Simulation summary

crystal & system & functional & remark & result \\
\hline
InGaZnO$_{4}$ (amorphous, quench rate = 270 K/ps) & Ga atom (bonded to 5 O; 3.64 Å from the defect) at an O vacancy (charge +2; the missing O was bonded to 2 In and 2 Zn; nearest metals Zn at 1.6 Å, Zn at 1.9 Å, In at 2.5 Å, In at 2.6 Å and Ga at 3.0 Å) & LAK on r²SCAN geometries & such values missed their lab check; a learned potential made the glass; includes a lasting rearrangement of the glass & ⁷¹Ga quadrupolar coupling constant C_Q -15.0 MHz \\
amorphous InGaZnO_x (In/Ga/Zn molar ratio 1/3/6) & Ga atom (bonded to 4 O at 1.78 to 1.91 Å), melt-quench model no. 2, without defects & LAK on r²SCAN geometries & such values missed their lab check; a learned potential made the glass & ⁷¹Ga quadrupolar coupling constant C_Q 18.0 MHz \\
Ga$_{2}$O$_{3}$ in the amorphous phase & Ga atom (bonded to 4 O; 3.43 Å from the defect) (the higher in coupling of 2 such) at an O vacancy holding one H (charge -1; as H on metal; the missing O was bonded to 4 Ga; nearest metals Ga at 1.2 Å, Ga at 1.5 Å, Ga at 3.2 Å, Ga at 3.4 Å and Ga at 3.4 Å) & r2SCAN & such values missed their lab check; a learned potential made the glass; metals trap two of the electrons, and in HSE06 such forms are almost never as stable as charge +1 & ⁷¹Ga quadrupolar coupling constant C_Q 9.6 MHz; asymmetry η$_{Q}$ of the quadrupole coupling tensor 0.45 \\
amorphous In-Ga-O with In:Ga = 1:5 & Ga atom (with a share of the trapped electrons; neighbours O at 1.88, 1.91 and 2.11 Å; nearest metal Ga at 2.44 Å; 1.47 Å from the defect) at an O vacancy (charge 0; the missing O was bonded to 3 Ga; nearest metals Ga at 1.5 Å, Ga at 1.8 Å, Ga at 2.1 Å, Ga at 3.2 Å and Ga at 3.5 Å) & HSE06 on r²SCAN geometries & such values missed their lab check; a learned potential made the glass; the sign means little, as η is near 1 & ⁷¹Ga quadrupolar coupling constant C_Q -35.5 MHz; asymmetry η$_{Q}$ of the quadrupole coupling tensor 0.93 \\
amorphous Ga-Zn-O with Ga:Zn = 2:1 & Ga atom (bonded to 4 O; 3.78 Å from the defect) at an O vacancy holding one H (charge -1; as H on metal; the missing O was bonded to 3 Ga; nearest metals Ga at 1.9 Å, Ga at 1.9 Å, Ga at 2.3 Å, Zn at 3.2 Å and Ga at 3.3 Å) & HSE06 on r²SCAN geometries & such values missed their lab check; a learned potential made the glass; metals trap two of the electrons, and in HSE06 such forms are almost never as stable as charge +1 & ⁷¹Ga quadrupolar coupling constant C_Q -15.3 MHz \\
amorphous InGaZnO_x (In/Ga/Zn molar ratio 1/3/2) & Ga atom (bonded to 5 O at 1.88 to 2.04 Å), melt-quench model no. 7, without defects & r2SCAN & such values missed their lab check; a learned potential made the glass & ⁷¹Ga quadrupolar coupling constant C_Q -18.2 MHz; asymmetry η$_{Q}$ of the quadrupole coupling tensor 0.20 \\
amorphous InGaZnO_x (In/Ga/Zn molar ratio 2/1/1) & Ga atom (bonded to 4 O; 2.96 Å from the defect) at interstitial H (charge -1; as a hydroxyl; nearest metals Zn at 2.5 Å, Zn at 2.6 Å, Ga at 2.7 Å, In at 2.8 Å and Ga at 3.0 Å) & r2SCAN & such values missed their lab check; a learned potential made the glass; the structure isn't a minimum in HSE06; metals trap two of the electrons, and in HSE06 such forms are almost never as stable as charge +1; includes a lasting rearrangement of the glass & ⁷¹Ga quadrupolar coupling constant C_Q 11.8 MHz; asymmetry η$_{Q}$ of the quadrupole coupling tensor 0.34 \\
amorphous InGaZnO_x (In/Ga/Zn molar ratio 2/3/1) & Ga atom (bonded to 4 O; 3.56 Å from the defect) at interstitial H (charge -1; as H on metal; nearest metals Zn at 1.6 Å, Ga at 2.6 Å, Ga at 2.7 Å, Ga at 3.1 Å and Ga at 3.1 Å) & LAK on r²SCAN geometries & such values missed their lab check; a learned potential made the glass; usually not the lowest form at this charge & ⁷¹Ga quadrupolar coupling constant C_Q -19.9 MHz \\
amorphous In-Ga oxide (In:Ga = 2:1) & Ga atom (bonded to 4 O; 3.94 Å from the defect) at an O vacancy holding two H (charge 0; as two H on metals; the missing O was bonded to 3 In and 1 Ga; nearest metals Ga at 1.9 Å, In at 2.2 Å, In at 2.3 Å, In at 2.5 Å and In at 3.4 Å) & HSE06 on r²SCAN geometries & such values missed their lab check; a learned potential made the glass & ⁷¹Ga quadrupolar coupling constant C_Q 15.8 MHz \\
amorphous In-Ga-O with In:Ga = 1:2 & Ga atom (bonded to 4 O and 1 H; to 5 O without the defect; 1.82 Å from the defect) at an O vacancy holding one H (charge +1; as H on metal; the missing O was bonded to 4 Ga; nearest metals Ga at 1.8 Å, Ga at 2.0 Å, Ga at 2.2 Å, Ga at 2.2 Å and Ga at 3.3 Å) & r2SCAN & such values missed their lab check; a learned potential made the glass & ⁷¹Ga quadrupolar coupling constant C_Q -14.9 MHz; asymmetry η$_{Q}$ of the quadrupole coupling tensor 0.76 \\
amorphous In-Ga-O with In:Ga = 1:1 & Ga atom (bonded to 4 O; to 5 O without the defect; 3.03 Å from the defect) at interstitial H (charge +1; as a hydroxyl; nearest metals In at 2.7 Å, In at 2.7 Å, In at 2.7 Å, Ga at 3.0 Å and In at 3.3 Å) & HSE06 on r²SCAN geometries & such values missed their lab check; a learned potential made the glass & ⁷¹Ga quadrupolar coupling constant C_Q -17.5 MHz \\
amorphous InGaZnO_x (In/Ga/Zn molar ratio 1/1/4) & Ga atom (with a share of the trapped electrons; neighbours O at 1.86, 1.88 and 1.93 Å; nearest metal Zn at 2.65 Å; 1.47 Å from the defect) at an O vacancy (charge 0; the missing O was bonded to 1 Ga and 2 Zn; nearest metals Ga at 1.5 Å, Zn at 1.7 Å, Zn at 1.7 Å, Zn at 3.4 Å and Zn at 3.4 Å) & HSE06 on r²SCAN geometries & such values missed their lab check; a learned potential made the glass & ⁷¹Ga quadrupolar coupling constant C_Q -12.8 MHz; asymmetry η$_{Q}$ of the quadrupole coupling tensor 0.73 \\
amorphous In-Ga-Zn oxide (In:Ga:Zn = 1:2:1) & Ga atom (bonded to 4 O; 3.97 Å from the defect) at an O vacancy holding one H (charge -1; as H on metal; the missing O was bonded to 3 In and 1 Ga; nearest metals Ga at 2.3 Å, In at 2.3 Å, In at 2.4 Å, In at 2.5 Å and Zn at 3.1 Å) & HSE06 on r²SCAN geometries & such values missed their lab check; a learned potential made the glass; it may ionize in a larger cell; metals trap two of the electrons, and in HSE06 such forms are almost never as stable as charge +1; includes a lasting rearrangement of the glass; the sign means little, as η is near 1 & ⁷¹Ga quadrupolar coupling constant C_Q 13.3 MHz \\
amorphous In-Ga-Zn oxide (In:Ga:Zn = 2:2:1) & Ga atom (bonded to 4 O; 3.75 Å from the defect) at interstitial H (charge +1; as a hydroxyl; nearest metals Ga at 2.2 Å, Ga at 2.5 Å, Ga at 2.7 Å, In at 2.8 Å and Ga at 3.3 Å) & LAK on r²SCAN geometries & such values missed their lab check; a learned potential made the glass & ⁷¹Ga quadrupolar coupling constant C_Q -13.2 MHz \\
amorphous InGaZnO_x (In/Ga/Zn molar ratio 5/1/6) & Ga atom (with a share of the trapped electrons; neighbours O at 1.82, 1.86 and 1.91 Å; nearest metal In at 2.71 Å; 1.48 Å from the defect) at an O vacancy (charge 0; the missing O was bonded to 1 In, 1 Ga and 2 Zn; nearest metals Ga at 1.5 Å, In at 2.0 Å, Zn at 2.1 Å, Zn at 2.8 Å and Zn at 2.9 Å) & r2SCAN & such values missed their lab check; a learned potential made the glass & ⁷¹Ga quadrupolar coupling constant C_Q 13.5 MHz; asymmetry η$_{Q}$ of the quadrupole coupling tensor 0.28 \\
amorphous InGaZnO_x (In/Ga/Zn molar ratio 4/1/1) & Ga atom (bonded to 5 O at 1.90 to 2.00 Å), melt-quench model no. 3, without defects & r²SCAN with semicore states & such values missed their lab check; a learned potential made the glass & ⁷¹Ga quadrupolar coupling constant C_Q 12.3 MHz \\